Compound & Space group & System & Functional & Remark & Highest phonon wavenumber at q = 0 (without LO–TO splitting) [cm-1] \\
\hline
H3SBr & R3m & +1.5% uniaxial strain along [1-100] & PET-OMat-S+D3(BJ) (machine-learned potential) & without LO-TO splitting & 2099 \\
Ca2O2Cl3 & C2/m & -2% uniaxial strain along [100] & DFT-HSE06 & without LO-TO splitting & 1229 \\